formula & system & theory & remark & quadrupole coupling C_Q of ⁷¹Ga [MHz] & field-gradient asymmetry η \\
\hline
low-density amorphous structure of InGaZnO4 at 4.75 grams per cubic centimetre & Ga atom (with a share of the trapped electrons; neighbours O at 1.84, 1.88 and 1.88 Å; nearest metal In at 2.64 Å; 4.38 Å from the defect) at an O vacancy holding one H (charge -1; as H on metal; the missing O was bonded to 1 In, 1 Ga and 2 Zn; nearest metals Zn at 1.7 Å, Ga at 2.0 Å, Zn at 2.3 Å, In at 2.5 Å and Zn at 3.2 Å) & HSE06 on r2SCAN geometries & such values missed their lab check; a learned potential made the glass; it may ionize in a larger cell; metals trap two of the electrons, and in HSE06 such forms are almost never as stable as charge +1 & 10.1 & 0.68 \\